Calculations on TiRuRhAl (space group F-43m) with r²SCAN yield a G of 135 GPa and an E-modulus of 337 GPa.
With r²SCAN, we obtain for Ta$_{4}$CrSi$_{3}$ (space group I4/mcm, no. 140) a slope of wavenumber versus pressure for the highest mode at the Brillouin zone centre of 3.25 cm⁻¹ per GPa, a −∂ln ω/∂ln V of the highest-frequency phonon at Γ of 1.41, a pressure derivative of the highest Raman-active phonon frequency of 3.25 cm⁻¹ per GPa, a lowest mode Grüneisen parameter among Γ-point phonons above 50 cm⁻¹ of 0.55, a bulk modulus under hydrostatic pressure of 215 GPa and a highest zone-centre vibrational wavenumber excluding the longitudinal-optical (LO) shift of 494 cm^-1.
With r²SCAN, we obtain for Cs$_{5}$Ta$_{2}$Nb$_{3}$O$_{10}$F$_{10}$(100) surface (space group Pc, no. 7) a γ$_{surf}$ of 0.52 J/m2.
With r²SCAN, we obtain for W$_{5}$Al$_{3}$(104) surface (space group P4/mmm, no. 123) a WF of 4.62 eV.
With HSE, we obtain for TiGe2O6 (space group C2/c) a computed band gap of 5.13 eV.
Calculations on NaLaZn$_{2}$As$_{2}$O (space group P4/nmm, no. 129) (temperature: 300) with Boltzmann equation in PET-MAD, on a structure that the potential relaxed and DFT didn't yield a coherence (tunnelling) conductivity normalised to total κ$_{L}$ at room temperature (BTE, MLIP force constants) of 5.60 %, a four-phonon scattering fraction for heat-carrying phonons at room temperature (BTE, MLIP) of 7.5 %, a phonon mean free path at 50% cumulative lattice thermal conductivity at room temperature (BTE, machine-learning potential) of 12.9 nm, a lattice thermal conductivity along the a axis at room temperature from the Boltzmann transport equation with a machine learning interatomic potential of 4.50 W/m·K, a κ$_{ph}$,b (300 K, MLIP + BTE) of 4.50 W/m·K and a lattice thermal conductivity along [001] at room temperature obtained by solving the BTE with MLIP force constants of 1.27 W/m·K.
With r2SCAN+rVV10, we obtain for Ba$_{6}$PtTi$_{2}$O$_{11}$ (space group Immm, no. 71) a magnetic moment of 0.00 Bohr magnetons per atom.
With r²SCAN, we obtain for WOBr$_{4}$ (space group I4, no. 79) a calculated density of 5.09 g/cm3, an energy above the convex hull of competing phases of -32 meV atom⁻¹ and a cohesive energy of the solid of 3.70 eV atom⁻¹.
Calculations on BaS$_{9}$ (space group P1, no. 1) with r²SCAN yield a formation energy per atom of -0.47 eV atom⁻¹.
Calculations on K$_{2}$InGaSn$_{4}$ (space group Cc, no. 9) (temperature: 600, carriers: holes, doping: 19) with r2SCAN's bands with HSE06's correction to the gap (with spin-orbit coupling) yield a computed band-gap energy (incl. SOC) of 0.78 eV.
With r²SCAN, we obtain for NaCa$_{2}$Ga$_{2}$N$_{2}$H (space group I4/mmm, no. 139) (spin-orbit: if heavy) an e-ph-limited resistivity at room temperature, minimised over current direction of 11.61 μΩ cm, an electrical resistivity anisotropy ratio (max/min) of 442.32, a Ziman resistivity ρ$_{e}$-ph at T = 77 K (r²SCAN plus SOC correction, if any) of 2.82 μΩ cm, a temperature coefficient of the phonon-limited resistivity at room temperature (r2SCAN, with any spin-orbit correction) of 0.376 % per K, a r2SCAN Drude scattering time τ of electrons at room temperature, including any SOC correction of 22.3 fs and a plasma frequency ω$_{p}$ (r²SCAN, with any spin-orbit correction) of 3.55 eV.
Calculations on ZnSc$_{4}$N$_{3}$ (space group P6$_{3}$/mmc, no. 194) with r²SCAN yield a maximum local moment m$_{max}$ of 0.04 μB, a spontaneous magnetization of 0.03 T and a spin polarization ratio at the Fermi energy (absolute value) of 42 %.
With r2SCAN with the coupling to phonons, we obtain for Ti2NbC3 (space group P-3m1) (spin-orbit: if heavy) a γ (r2SCAN, with SOC correction if any) of 5.63 mJ/(mol K²).
Calculations on Pd$_{2}$P$_{3}$S (space group P2$_{1}$, no. 4) with r2SCAN+rVV10 yield a volume per atom of 16.1 A^3/atom.
Calculations on RuAs$_{4}$ (space group C2/c, no. 15) with HSE yield a computed band gap of 0.89 eV.
With r²SCAN, we obtain for Sc2ZnGa8 (space group P4/mmm) a magnetic moment of 0.00 Bohr magnetons per atom.
Calculations on Pt2HfO6 (space group Pnnm) with r²SCAN yield a formation energy per atom of -1.64 eV atom⁻¹.
Calculations on K$_{3}$Na$_{3}$CaMn$_{12}$Ga$_{4}$As$_{12}$Te$_{4}$ (space group P-3m1, no. 164) with r²SCAN yield a magnetic moment of 0.00 Bohr magnetons per atom.
With HSE, we obtain for In$_{2}$Te$_{3}$ (space group P6$_{3}$mc, no. 186) a computed band gap of 0.00 eV. In the lab, In2Te3 (sphalerite, high-temperature, F-43m) shows a band gap of 1.0 eV (298 K, approximate).
Calculations on Sc$_{3}$BiSb$_{2}$ (space group P-3m1, no. 164) with r²SCAN yield a volume per atom of 26.0 A^3/atom.
With r²SCAN, we obtain for TaMoN$_{2}$ (space group P-6m2, no. 187) a net transport spin polarization along the majority-spin direction of 0.00 %, a smallest principal value of the plasma frequency tensor of 5.23 eV, a maximum plasma frequency over all directions of 5.50 eV, a ρλ product of 8.8 10⁻¹⁶ Ω m², a ρλ figure of merit along the optimum axis of 8.3 10⁻¹⁶ Ω m² and a resistivity × electron MFP, worst axis of 9.1 10⁻¹⁶ Ω m².
Calculations on K3CdZn2P3 (space group Cmcm) (temperature: 300) with Boltzmann equation in PET-MAD, on a structure that the potential relaxed and DFT didn't yield an orientationally averaged κ$_{ph}$ at room temperature from the BTE with MLIP force constants of 3.20 W/m·K, a MLIP-BTE lattice thermal conductivity κ$_{L}$ in the best-conducting direction at room temperature of 4.18 W/m·K, a lattice thermal conductivity along the least conductive direction at room temperature (BTE, machine-learned potential) of 1.53 W/m·K, a highest-to-lowest directional ratio of lattice thermal conductivity κ$_{l}$ at room temperature obtained by solving the BTE with a machine learning potential (MLP) of 2.72, a direction-averaged LTC in the isotopically pure limit at room temperature (MLP-based phonon BTE) of 3.28 W/m·K and a mean relative phonon linewidth at room temperature (BTE, machine-learning potential) of 1.06 %.
With r²SCAN, we obtain for LaPt$_{2}$O$_{4}$ (space group I4$_{1}$/a, no. 88) an incompressibility of 161 GPa.
With GGA-PBEsol, we obtain for PaRe2Ge (space group Fm-3m) a calculated density of 16.31 g/cm3 and a density of states at the Fermi energy of 0.91 per eV per atom.
With HSE, we obtain for GeSe (space group R-3m, no. 166) (carriers: holes) a smallest HSE06-calculated vertical energy distance from the hole band to the next band near the VB edge of 2.65 eV.
Calculations on Ta$_{9}$Nb$_{4}$O$_{10}$ (space group P4/mmm, no. 123) with r²SCAN yield a volume per atom of 13.1 A^3/atom.
With AMSET without the carriers' screening of phonons (r2SCAN's bands fitted to HSE06's, with spin-orbit coupling), we obtain for Na$_{2}$InAlGe$_{4}$ (space group Cc, no. 9) (temperature: 900, bands: hse06, carriers: electrons, doping: 19) an AMSET-calculated electron mobility μ$_{e}$ at 900 K of 43 cm²/(V s), an AMSET-calculated n-type mobility at 900 K along the axis with the second-highest mobility of 48 cm²/(V s), a relative contribution of polar optical phonons to electron scattering in the pure crystal at 900 K of 93 %, a 1/τ$_{POP}$ (electrons, pure crystal, 900 K) of 71.1 per ps, an electron drift mobility μ computed using AMSET at a carrier density of 10¹⁹ cm⁻³ and 900 K of 38 cm²/(V s) and an AMSET n-type conductivity at 900 K for n = 10¹⁹ cm⁻³ of 63 S/cm.
Calculations on NdIrTe (space group F-43m, no. 216) with HSE (remark: 4f levels left out) yield a computed band gap of 0.31 eV.
Calculations on Rb2BaGeTe4 (space group P1) with HSE yield a computed band gap of 1.89 eV.
With r²SCAN, we obtain for Mg$_{2}$Fe$_{3}$Si$_{3}$N$_{8}$ (space group P1, no. 1) a calculated density of 3.97 g/cm3, an energy above the convex hull of competing phases of 71 meV atom⁻¹, a cohesive energy of the solid of 5.21 eV atom⁻¹ and a density of states at the Fermi energy of 0.33 per eV per atom.
Calculations on ordered Cd$_{0.125}$Zn$_{0.875}$Se (space group F-43m, no. 216) with r²SCAN yield a G of 27 GPa and an E-modulus of 71 GPa.
Calculations on HgCdAsBr (space group P2/m, no. 10) with r2SCAN+rVV10 yield an energy above the convex hull of competing phases of 27 meV atom⁻¹.